Computed values

DFT (r2SCAN) run on InGaZnO4 (amorphous, low density, 4.75 g/cm³), O atom (bonded to 1 In and 2 Ga; 3.79 Å from the defect) at an O vacancy holding two H (charge 0; as two H on metals; the missing O was bonded to 1 In and 3 Zn; nearest metals Zn at 1.9 Å, In at 2.0 Å, Zn at 2.1 Å, Zn at 2.9 Å and Zn at 3.1 Å) (remark: such values missed their lab check; a learned potential made the glass) finished: quadrupole coupling C_Q of ¹⁷O = 4.99 MHz, field-gradient asymmetry η = 0.49